Task: estimate the optB88-vdW result for Ca₃Zn₆As₃BiP₂ (P31m).
Answer: electron band mass 0.13 m0

Task: estimate the PBE result for the (112̄0) surface plane of Nb₂C (niobium subcarbide) (P3̄m1) (12.5 Å film).
Answer: electron work function 3.39 eV